Calculated properties

r2SCAN run on baddeleyite-type HfO2, Sr at the Hf position (SrHf), total magnetic moment 1 μB for q = -1 and 0 μB for q = -2 (remark: one charge is never the lowest (negative U); such values missed their lab check) finished: effective vibrational energy ħΩ of the charge -1 state along the -1/-2 configuration coordinate = 24 meV, reorganisation energy λ for q = -2, starting at the q = -1 equilibrium geometry = 1.40 eV, Huang–Rhys factor S for relaxation in charge state -2 from the geometry of charge state -1 = 44, effective vibrational energy ħΩ of the charge -2 state along the -1/-2 configuration coordinate = 27 meV, emission FWHM at 0 K for electron capture in charge state -1 = 0.59 eV